Calculated properties

crystal & space group & system & method & remark & strain energy E$_{s}$ [meV atom⁻¹] \\
\hline
SnPtS$_{4}$ & P2/m & ε$_{biax}$ = -2% in the (100) plane & DFT (LDA) & doubtful: it includes the strain energy of another functional's geometry & 3.272 \\